{"formula": "LiSe3ThTl", "sg": "Cmcm", "xc": "r2SCAN meta-GGA", "E_f [eV per atom]": -1.5}
{"formula": "Cr2Ru", "sg": "P-3m1", "xc": "rVV10", "remark": "doubtful: it includes the strain energy of another functional's geometry", "E_f [eV per atom]": 0.2}
{"formula": "Sn2CdBr6", "sg": "P-31m", "xc": "r2SCAN+rVV10", "E_f [eV per atom]": -1.1}
{"formula": "C4Ti3V", "sg": "Cmmm", "xc": "HSE06 hybrid DFT", "remark": "doubtful: it includes the strain energy of another functional's geometry", "E_f [eV per atom]": -0.9}
{"formula": "MnFePd2", "sg": "I4/mmm", "xc": "r2SCAN-L", "remark": "not the ground state", "E_f [eV per atom]": -0.1}
{"formula": "AgCdPd2", "sg": "Fm-3m", "xc": "DFT (PBEsol)", "E_f [eV per atom]": -0.3}
{"formula": "GeHg2Te4", "sg": "I-42m", "xc": "r2SCAN meta-GGA", "E_f [eV per atom]": -0.1}
{"formula": "FeMg2N4P", "sg": "Fmm2", "xc": "HSE06 hybrid DFT", "remark": "doubtful: it includes the strain energy of another functional's geometry", "E_f [eV per atom]": -0.7}
{"formula": "Ge5S3SnTe3", "sg": "Cm", "xc": "r2SCAN meta-GGA", "remark": "doubtful: it includes the strain energy of another functional's geometry", "E_f [eV per atom]": -0.1}
{"formula": "O6Sc3Y", "sg": "R-3", "xc": "r2SCAN meta-GGA", "E_f [eV per atom]": -3.8}
{"formula": "AgCu6Pt", "sg": "P4/mmm", "xc": "HSE06 hybrid DFT", "E_f [eV per atom]": -0.1}
{"formula": "Mo5Cu", "sg": "C2/m", "xc": "MACE-MPA-0 (machine-learned potential)", "E_f [eV per atom]": 0.3}
{"formula": "Hg2InRbTe4", "sg": "I222", "xc": "PET-OMAD-S+D3(BJ) (machine-learned potential)", "remark": "doubtful: it relaxed to a cell whose proportions differ from the given one's by over 8%", "E_f [eV per atom]": -0.3}
{"formula": "CMoNNb", "sg": "P3m1", "xc": "r2SCAN+rVV10", "remark": "doubtful: it includes the strain energy of another functional's geometry", "E_f [eV per atom]": -0.6}
{"formula": "Pt4ScSr3", "sg": "P4/mmm", "xc": "mBEEF", "remark": "doubtful: it includes the strain energy of another functional's geometry", "E_f [eV per atom]": -0.8}
{"formula": "CsGdS2", "sg": "P63/mmc", "xc": "r2SCAN meta-GGA", "E_f [eV per atom]": -2.1}